[rev-vdW-DF2] (CH3)3CNH2 on Ir(111) with 2.5 Me-amd nm⁻² preadsorbed, 1.61 nm² cell, Me-amd: N,N'-dimethylacetamidinate (remark: this method missed its lab check on clean surfaces; the clean surface's cell may differ in width): change in adsorption energy from the clean surface (positive if weaker) = 0.57 eV
[optB88-vdW//rev-vdW-DF2] CH3CH2I on (111)-oriented rhodium with a preadsorbed MeCp density of 1.9 × 10¹⁴ cm⁻², in-plane cell area 1.57 nm² (remark: the same calculation in rev-vdW-DF2 missed its lab check on clean surfaces; the clean surface's cell may differ in width): change in adsorption energy from the clean surface (positive if weaker) = 0.14 eV
[optB88-vdW//rev-vdW-DF2] Si2Cl6 on Si-terminated tetragonal MoSi2(112) with 1.8 C6H6 nm⁻² preadsorbed, in-plane cell area 1.65 nm² (remark: the same calculation in rev-vdW-DF2 missed its lab check on clean surfaces; the clean surface's cell may differ in width): change in adsorption energy from the clean surface (positive if weaker) = -0.24 eV
[rev-vdW-DF2] SiCl on Mo3Si(110) with Si termination and an O precoverage of 11.8 per nm², in-plane cell area 1.35 nm² (remark: this method missed its lab check on clean surfaces; the surface itself rearranges; the layer rearranges into a higher form than its reference, and a lower one may exist; an adsorbed state may be short-lived; the layer has a lower arrangement that the search missed; the clean surface was searched harder than the layer): change in adsorption energy from the clean surface (positive if weaker) = 0.81 eV
[rev-vdW-DF2] Mo(C6H6)2 adsorbed on Mo(321) with a precoverage of 6.6 CO nm⁻², in-plane cell area 1.67 nm² (remark: this method missed its lab check on clean surfaces; a bond is so stretched that an adsorbate may be little more than its pieces; an adsorbate's ring lies on the surface, and has nearly left its metal): change in adsorption energy from the clean surface (positive if weaker) = 1.66 eV
[optB88-vdW//rev-vdW-DF2] CH2CH2OH on (0001)-oriented ruthenium with a preadsorbed MeCp density of 1.9 × 10¹⁴ cm⁻², in-plane cell area 1.59 nm² (remark: the same calculation in rev-vdW-DF2 missed its lab check on clean surfaces; the clean surface's cell may differ in width): change in adsorption energy from the clean surface (positive if weaker) = 0.16 eV
[rev-vdW-DF2] SiHI2 adsorbed on Ni/Si-terminated NiSi(111) precovered with 8.6 CO per nm², 1.16 nm² cell (remark: this method missed its lab check on clean surfaces; the layer rearranges into a higher form than its reference, and a lower one may exist; an adsorbed state may be short-lived): change in adsorption energy from the clean surface (positive if weaker) = 1.77 eV
[rev-vdW-DF2] AlH(CH3)2 adsorbed on Al-terminated θ-CuAl2(001) precovered with 1.1 iPr-amd per nm², 1.83 nm² cell, iPr-amd: N,N'-diisopropylacetamidinate (remark: this method missed its lab check on clean surfaces; the clean surface's cell may differ in width): change in adsorption energy from the clean surface (positive if weaker) = -0.02 eV
[optB88-vdW//rev-vdW-DF2] SiH2I2 adsorbed on Ni-terminated δ-Ni2Si(100) (axes b < a < c) precovered with 22.9 Ni per nm², in-plane cell area 1.05 nm² (remark: the same calculation in rev-vdW-DF2 missed its lab check on clean surfaces; it may split as it lands; an adsorbate has partly split; an adsorbed state may be short-lived; it binds differently on the clean surface): change in adsorption energy from the clean surface (positive if weaker) = 0.91 eV
[optB88-vdW//rev-vdW-DF2] Co(iPr-dad)2 adsorbed on Si-terminated CoSi2(111) precovered with 6.1 Co per nm², 1.49 nm² cell, iPr-dad: 1,4-diisopropyl-1,4-diazabutadiene (remark: the same calculation in rev-vdW-DF2 missed its lab check on clean surfaces; it binds differently on the clean surface): change in adsorption energy from the clean surface (positive if weaker) = -1.73 eV
[optB88-vdW//rev-vdW-DF2] SiH3SiH2 adsorbed on Ru/Si-terminated CsCl-type RuSi(110) precovered with 16.5 Ru per nm², 0.97 nm² cell (remark: the same calculation in rev-vdW-DF2 missed its lab check on clean surfaces; the program warned about an electronic state; an adsorbed state may be short-lived; a bond is so stretched that an adsorbate may be little more than its pieces): change in adsorption energy from the clean surface (positive if weaker) = -0.09 eV
[RPBE//rev-vdW-DF2] Sc(Me-amd)3 adsorbed on Al/Sc-terminated Al3Sc(111) precovered with 6.9 CH3 per nm², 2.03 nm² cell, Me-amd: N,N'-dimethylacetamidinate (remark: the same calculation in rev-vdW-DF2 missed its lab check on clean surfaces; it binds differently on the clean surface): change in adsorption energy from the clean surface (positive if weaker) = 0.70 eV
[RPBE//rev-vdW-DF2] AlI3 adsorbed on Al-terminated Al3Ti(110) precovered with 15.0 F per nm², 1.4 nm² cell (remark: the same calculation in rev-vdW-DF2 missed its lab check on clean surfaces; the surface itself rearranges; it may split as it lands; an adsorbed state may be short-lived; the layer has a lower arrangement that the search missed; may include a further rebuilding of the surface; it binds differently on the clean surface): change in adsorption energy from the clean surface (positive if weaker) = 0.79 eV
[RPBE//rev-vdW-DF2] AlCl3 on Al/Ni-terminated NiAl(110) with 3.0 Me-amd nm⁻² preadsorbed, 1.64 nm² cell, Me-amd: N,N'-dimethylacetamidinate (remark: the same calculation in rev-vdW-DF2 missed its lab check on clean surfaces; the clean surface's cell may differ in width): change in adsorption energy from the clean surface (positive if weaker) = 2.77 eV
[r2SCAN+rVV10//rev-vdW-DF2] SiH3CH3 on Co/Si-terminated CoSi(100) with 3.2 Me-amd nm⁻² preadsorbed, 1.56 nm² cell, Me-amd: N,N'-dimethylacetamidinate (remark: the same calculation in rev-vdW-DF2 missed its lab check on clean surfaces; it may split as it lands; the layer has a lower arrangement that the search missed; the slab's lower magnetic state isn't used; the clean surface's cell may differ in width): change in adsorption energy from the clean surface (positive if weaker) = 0.68 eV
[optB88-vdW//rev-vdW-DF2] SiH2I2/C54-TiSi2(111) (Si termination, I precoverage 5.9 nm⁻²), in-plane cell area 1.36 nm² (remark: the same calculation in rev-vdW-DF2 missed its lab check on clean surfaces; a pose with a barely broken bond is lower; an adsorbed state may be short-lived; it may split as it lands; the layer has a lower arrangement that the search missed; it binds differently on the clean surface): change in adsorption energy from the clean surface (positive if weaker) = -0.08 eV
[rev-vdW-DF2] SiH3SiH2SiH2 on TaSi2(10-12) with Si termination and an Cl precoverage of 9.2 per nm², in-plane cell area 1.53 nm² (remark: this method missed its lab check on clean surfaces; the surface itself rearranges; the layer rearranges into a higher form than its reference, and a lower one may exist; an adsorbed state may be short-lived; the layer has a lower arrangement that the search missed; may include a further rebuilding of the surface; the layer is metastable): change in adsorption energy from the clean surface (positive if weaker) = 2.22 eV
[rev-vdW-DF2] NbCl5 on NbSi2(10-12) with Si termination and an I precoverage of 5.2 per nm², in-plane cell area 1.53 nm² (remark: this method missed its lab check on clean surfaces; it may split as it lands; the clean surface was searched harder than the layer; it binds differently on the clean surface): change in adsorption energy from the clean surface (positive if weaker) = 1.80 eV
[optB88-vdW//rev-vdW-DF2] SiH3CH3 adsorbed on Si-terminated PtSi(011) (b < a < c) precovered with 5.1 F nm⁻², in-plane cell area 1.58 nm² (remark: the same calculation in rev-vdW-DF2 missed its lab check on clean surfaces; it may split as it lands; it binds differently on the clean surface): change in adsorption energy from the clean surface (positive if weaker) = -0.09 eV
[optB88-vdW//rev-vdW-DF2] Al(C2H5)3 on C2H5-covered, Al-terminated Al3Ta(110) (C2H5 coverage 5.0 nm⁻²), in-plane cell area 1.4 nm² (remark: the same calculation in rev-vdW-DF2 missed its lab check on clean surfaces; it may split as it lands; an adsorbed state may be short-lived; it binds differently on the clean surface): change in adsorption energy from the clean surface (positive if weaker) = 0.60 eV
[RPBE//rev-vdW-DF2] SiHCl2* on Si-terminated tetragonal WSi2(112) with F* preadsorbed at 14.5 nm⁻², in-plane cell area 1.24 nm² (remark: the same calculation in rev-vdW-DF2 missed its lab check on clean surfaces; the surface itself rearranges; the layer rearranges into a higher form than its reference, and a lower one may exist; an adsorbed state may be short-lived; the layer has a lower arrangement that the search missed; may include a further rebuilding of the surface): change in adsorption energy from the clean surface (positive if weaker) = 1.56 eV